Simulation summary

With rMS-RPBEl, we obtain for a Se-for-O substitution (Se_O) (site 6 of 8) in V3GaO8 (P1, triclinic) (1 out of 24) (remark: doubtful: the cells may differ in a second way, such as a distortion that only some of them made, so their differences needn't come from the stated change) a maximum spin magnetic moment on a single atom of 1.277 Bohr magnetons.
Calculations on a two-dimensional structure of HfZr2S3Se3 (Cm, monoclinic) (2 layers thick) with rev-vdW-DF2 (remark: doubtful) yield a m_e* of 0.43 m_0.
Calculations on AlVO4 (Cmcm, orthorhombic) with PBEsol (remark: without LO-TO splitting) yield a maximum zone-center phonon frequency (no LO-TO splitting) of 979 cm⁻¹.
With vdW-DF-cx, we obtain for a Pb-for-Al substitution (PbAl) (site 3 of 4) in Al4Hf2ZrC6 (R3m, rhombohedral) (1 out of 16) a density of electronic states g(E) within roughly 0.4 eV on either side of the Fermi level of 0.129 states/eV per atom.
Calculations on Zr4CoNi (I422, tetragonal) with PBEsol yield a density of electronic states g(E) within roughly 0.2 eV on either side of the Fermi level of 1.166 states/eV per atom.
Calculations on MoWOsTe4 (P-1, triclinic) with HSE06 yield a m_e* of 0.74 m_0.
With r²SCAN, we obtain for CdHgZn2S3Se (Cm, monoclinic) a polycrystalline shear wave velocity of 2.010 km/s and a Debye temperature Θ_D from the average sound velocity of 235.4 K.
With r²SCAN, we obtain for Sc8In2Ga2ON11 (Cm) a lattice parameter a of 11.03 angstrom, a b of 6.324 angstrom and a unit-cell parameter c of 9.450 angstrom.
With PBEsol, we obtain for Ti3InN (100) (C2/m, monoclinic) (film thickness 17.7 Å) a density of electronic states g(E) within roughly 0.2 eV on either side of the Fermi level of 0.819 states/eV per atom.
Calculations on a C-for-O substitution (CO) (site 1 of 2) in KSrNb2O6 (Cmmm, orthorhombic) (1 out of 18) with HSE03 yield a density of electronic states g(E) within roughly 0.4 eV on either side of the Fermi level of 0.126 states/eV per atom.
Calculations on Sb4SeTe5 (P2/m, monoclinic) with HSE06+D3(BJ) yield a computed bandgap of 0.30 eV.
Calculations on the (100) surface of La2Pd2In (P4/mbm) (11.7 Å film) with r²SCAN yield a mean nearest-neighbour (NN) spacing of 2.926 angstrom, a height difference between the highest and lowest nuclei in the film of 10.37 angstrom and a closest atom–atom distance of 2.806 angstrom.
Calculations on a S-for-Te substitution (S_Te) (site 2 of 3) in VPt3Se5Te3 (P3m1, trigonal) (1 out of 9) with rVV10 yield a substitution energy E_sub of -0.24 eV.
With BEEF-vdW, we obtain for the (110) surface of BaGa2Si2 (Cmcm) (11.9 Å film) (remark: doubtful) a density of electronic states g(E) within roughly 0.2 eV on either side of the Fermi level of 0.314 states/eV per atom.
Calculations on neutral Pd on the Ag site (PdAg) in PdAu9Ag2 (P4/mmm, tetragonal) (24 atoms per supercell) with PBEsol yield a density of electronic states g(E) within roughly 0.4 eV on either side of the Fermi level of 0.314 states/eV per atom.
With SG4, we obtain for ScTaCo2Bi2 (110) (Pmn21, orthorhombic) (film thickness 7.7 Å) (remark: doubtful: the gap is so narrow that the bands may be crossed or inverted) a computed minimum direct band gap of 0.100 eV.